Calculated properties

formula, symmetry, system, functional, remark, defect formation enthalpy ΔHf [eV]
Y2TaPd9, P4/mmm, "Ta_Pd[0] defect (site 4 of 4), relative to the pure elements, supercell of 24 atoms", r2SCAN-L, doubtful: it includes the strain energy of another functional's geometry, 2.32
Cd2Zn3Se5, R3m, "neutral Se vacancy (site 4 of 5), 40-atom cell, from the pure elements", PBEsol+D3, doubtful: it includes the strain energy of another functional's geometry, 2.97
Pd8In2Bi, P4/mmm, "In_i[0] defect, relative to the pure elements, supercell of 33 atoms", vdW-DF2, doubtful: it includes the strain energy of another functional's geometry, 2.51
In6AlSb7, I-4m2, "V_In[0] defect (site 3 of 3), relative to the pure elements, supercell of 28 atoms", r²SCAN, -, 3.05
KTl, Cmce, "O_i[0] defect, 24-atom supercell, Tl-rich conditions", LDA, doubtful: it includes the strain energy of another functional's geometry, -3.06
Na3LaCl6, R-3, "V_Na[0] defect (site 1 of 2), relative to the pure elements, supercell of 30 atoms", r²SCAN, -, 5.69
Rh14CuAl, P4/mmm, "V_Rh[0] defect (site 2 of 5), relative to the pure elements, supercell of 32 atoms", SevenNet-l3i5 (machine-learned potential), -, 1.50
La5IrGa2, Pbam, "neutral La vacancy (next to 1 Ir), 32-atom cell, from the pure elements", PBEsol, -, 2.74
Mo4Fe3, Cmmm, "V_Mo[0] defect (14-fold site), 42-atom supercell, Fe-rich conditions", r²SCAN, "doubtful: the cells may be in different spin or electronic states, so their differences needn't come from the stated change", 2.92
Sr2Pt3Ga4Sn, P-4m2, "V_Ga[0] defect (site 1 of 3), relative to the pure elements, supercell of 30 atoms", r2SCAN+D3(BJ)-ATM, -, 1.83
Nb8CN3, P-3m1, "V_N[0] defect (site 1 of 2), relative to the pure elements, supercell of 48 atoms", PBEsol, -, 3.62
ordered PbS0.625Se0.125Te0.25, P2/m, "Te_S[0] defect (site 3 of 3), relative to the pure elements, supercell of 32 atoms", r²SCAN, -, 0.35